Compound & Space group & Method & Remark & Highest zone-center phonon frequency [cm⁻¹] \\
\hline
VO$_2$F & Cmcm & r2SCAN+U & without LO-TO splitting & 1139 \\
barium indium protactinium sulfide (Ba$_2$InPaS$_6$) & P2$_1$/c & r²SCAN & without LO-TO splitting & 387 \\
BiNaSiS$_4$ & P4/nnc & r²SCAN & without LO-TO splitting & 538 \\
BaTiOF4 & C2/c & r2SCANh & without LO-TO splitting & 810 \\
LuCsGeO$_4$ & Pna2$_1$ & r2SCANh & without LO-TO splitting & 906 \\
lithium tungsten oxide (Li$_2$WO$_4$) & C2/m & r2SCANh & without LO-TO splitting & 865 \\
magnesium titanium oxide (Mg$_2$Ti$_3$O$_8$) & P$\bar{1}$ & PBE0 & without LO-TO splitting & 724 \\
strontium zinc tantalum nitride (SrZnTaN$_3$) & Cc & HSE & without LO-TO splitting & 894 \\
strontium beryllium aluminum oxide (Sr$_2$Be$_2$Al$_2$O$_7$) & R$\bar{3}$m & r2SCAN+rVV10 & without LO-TO splitting & 1069 \\
Si2B7P7 & R3m & r²SCAN & without LO-TO splitting & 794 \\
BaWO3F2 & Pmn21 & HSE & without LO-TO splitting & 990 \\
Na6Cu3Ti2GeO12 & Pc & r2SCAN+U & without LO-TO splitting & 810 \\
ScTl$_2$Li$_2$CsF$_8$ & P$\bar{3}$m1 & r²SCAN & without LO-TO splitting & 562 \\
calcium rhodium vanadium oxide (Ca$_2$RhVO$_6$) & P2$_1$/c & r2SCAN+U & without LO-TO splitting & 745 \\
calcium cobalt titanium oxide (CaCoTi$_2$O$_6$) & R3 & r2SCAN+U & without LO-TO splitting & 727 \\
samarium zirconium oxide (Sm$_2$Zr$_3$O$_9$) & P$\bar{1}$ & r²SCAN & without LO-TO splitting & 795 \\